## RuNb2C in P63/mmc
PET-OMat-S (machine-learned potential) results
mean atomic volume: 14.1 Å^3/atom

## cubic strontium hafnate in Pm-3m, pressure: 5 GPa
PBEsol results
mean atomic volume: 13.5 Å^3/atom